Calculated properties

| formula | space group | case | method | volume [Å³/atom] |
|---|---|---|---|---|
| PtMn2Ni2 | P4/n | 2 + 2 superlattice | PET-OMat-S (machine-learned potential) | 11.7 |
| trigonal ordered GaSb$_{0.5}$As$_{0.5}$ | No. 156 | 4 + 4 superlattice | r2SCAN meta-GGA | 25.8 |